hexagonal La2O3 [P-3m1], F on O's site next to a vacancy of O, charge -3, spin 1, on the O site with 6 La at a mean 2.73 Å and the O site with 4 La at a mean 2.39 Å, about C1 symmetry, nucleus: O with 4 La at 2.30 to 2.46 Å, 2.43 Å from the atom with the most spin by r2SCAN on HSE06 geometries (remark: the ground state is unsure; in a test radical the isotropic part was over 25% off the all-electron value) => ¹⁷O A_iso -3.30 MHz, electron–nuclear dipolar coupling constant T for ¹⁷O (A∥ = A_iso + 2T) 1.46 MHz
monoclinic hafnia, scandium–scandium defect pair (ScHf–ScHf), charge -1, spin 1/2, about C1 symmetry, nucleus: O with 2 Hf at 2.03 to 2.11 Å and 1 Sc at 2.06 Å, 2.81 Å from the atom with the most spin by DFT-HSE06 (remark: this charge is never the stable one) => ¹⁷O A_iso -7.00 MHz, electron–nuclear dipolar coupling constant T for ¹⁷O (A∥ = A_iso + 2T) -6.52 MHz, C_Q(¹⁷O) -0.83 MHz, quadrupolar asymmetry parameter η_Q 0.75, integrated spin magnetization in the atom's Voronoi volume 0.037 electrons, PAW-sphere s spin population of the atom 0.001 electrons
α-quartz silica [#154], arsenic–gallium defect pair (AsSi–GaSi), charge +1, spin 1/2, about C1 symmetry, nucleus: O with 1 Si at 1.60 Å and 1 Ga at 1.75 Å, 3.01 Å from the atom with the most spin by r2SCAN on HSE06 geometries (remark: HSE06, which gave the structure, may spread the hole too far; in a test radical the isotropic part was over 25% off the all-electron value) => ¹⁷O A_iso -3.29 MHz, electron–nuclear dipolar coupling constant T for ¹⁷O (A∥ = A_iso + 2T) -8.54 MHz
monoclinic zirconium dioxide, chlorine–fluorine defect pair (Cl_O–Fᵢ), charge +1, spin 1/2, on the O site with 3 Zr at a mean 2.09 Å, about C1 symmetry, nucleus: O with 3 Zr at 2.05 to 2.16 Å, 4.6 Å from the atom with the most spin by DD-PBE0 on HSE06 geometries (remark: this charge is never the stable one) => ¹⁷O A_iso -6.48 MHz, electron–nuclear dipolar coupling constant T for ¹⁷O (A∥ = A_iso + 2T) -6.74 MHz, C_Q(¹⁷O) -0.94 MHz, integrated spin magnetization in the atom's Voronoi volume 0.040 electrons
cubic yttria, germanium–zirconium defect pair (GeY–ZrY), charge +1, spin 1/2, on the Y site with 6 O at a mean 2.28 Å and the Y site with 6 O at a mean 2.28 Å, about C1 symmetry, nucleus: O with 1 Ge at 1.84 Å and 3 Y at 2.33 to 2.44 Å, 1.84 Å from the atom with the most spin by PBEsol on HSE06 geometries (remark: this charge is never the stable one) => ¹⁷O A_iso -47.8 MHz, electron–nuclear dipolar coupling constant T for ¹⁷O (A∥ = A_iso + 2T) -13.1 MHz, C_Q(¹⁷O) -4.25 MHz, integrated spin magnetization in the atom's Voronoi volume 0.085 electrons
magnesium oxide [#225], magnesium-site technetium (TcMg), charge +3, spin 1, about D4h symmetry, nucleus: O with 1 Tc at 1.93 Å and 5 Mg at 2.18 to 2.36 Å, 1.93 Å from the atom with the most spin, mean of 4 alike by PBEsol on HSE06 geometries => ¹⁷O A_iso -0.26 MHz, electron–nuclear dipolar coupling constant T for ¹⁷O (A∥ = A_iso + 2T) -6.44 MHz, C_Q(¹⁷O) 2.26 MHz, integrated spin magnetization in the atom's Voronoi volume 0.067 electrons
θ-aluminum oxide [#12], nitrogen–nitrogen defect pair (NO–NO), charge +1, spin 1/2, on the O site with 3 Al at a mean 1.79 Å and the O site with 3 Al at a mean 1.79 Å, about C2h symmetry, nucleus: O with 3 Al at 1.75 to 1.89 Å, 2.98 Å from the atom with the most spin, mean of 4 alike by DD-PBE0 on HSE06 geometries (remark: this charge is never the stable one) => ¹⁷O A_iso -3.96 MHz, electron–nuclear dipolar coupling constant T for ¹⁷O (A∥ = A_iso + 2T) -1.89 MHz, C_Q(¹⁷O) 4.34 MHz, integrated spin magnetization in the atom's Voronoi volume 0.009 electrons
HZO [#7], lanthanum–strontium defect pair (LaZr–SrHf), polar orthorhombic phase, Hf and Zr in alternate (001) planes, charge 0, spin 1/2, about C1 symmetry, nucleus: O with 1 Zr at 2.03 Å, 1 Hf at 2.07 Å, 1 O at 2.26 Å and 1 La at 2.59 Å, 2.26 Å from the atom with the most spin by DD-PBE0 on HSE06 geometries (remark: the defect's images may have set the spin's place) => ¹⁷O A_iso -44.6 MHz, electron–nuclear dipolar coupling constant T for ¹⁷O (A∥ = A_iso + 2T) -68.6 MHz, C_Q(¹⁷O) -7.18 MHz, integrated spin magnetization in the atom's Voronoi volume 0.429 electrons